{"formula": "added Au atom in a-La2O3", "case": "q = +1, mean over supercells", "xc": "r2SCAN", "remark": "a learned potential made the glass", "Bader charge of Au (at the transition state of migration) [e]": 0.25, "net spin moment (at the transition state of migration) [μB]": 0.0, "distance from Au to its nearest atom (at the transition state of migration) [Å]": 2.04, "strain energy of the glass (at the transition state of migration) [eV]": 1.29}
{"formula": "Nb2N", "sg": "P-31m", "case": "vacancy-mediated migration of Au, Nb-site substitutional–vacancy pair, vacancy also on the Nb site", "xc": "r2SCAN", "Bader charge of Au (at the transition state) [e]": -0.90, "magnetic moment of Au (at the transition state) [μB]": 0, "relaxation volume (at the transition state) [Å³]": 1.7, "shortest Au-N distance (at the transition state) [Å]": 2.39, "shortest Au-Nb distance (at the transition state) [Å]": 2.72}
{"formula": "Mo2C", "sg": "Pbcn", "case": "Au_C center", "xc": "r2SCAN", "Bader charge of Au [e]": -1.06, "magnetic moment of Au [μB]": 0, "relaxation volume [Å³]": 17.8, "shortest Au-Mo distance [Å]": 2.40, "shortest Au-C distance [Å]": 2.83}
{"formula": "added Au atom in a-HfO2", "case": "charge state q = 0, lowest-energy site per supercell, averaged over supercells", "xc": "r2SCAN", "remark": "a learned potential made the glass", "Bader charge of Au [e]": -0.07, "net spin moment [μB]": 1}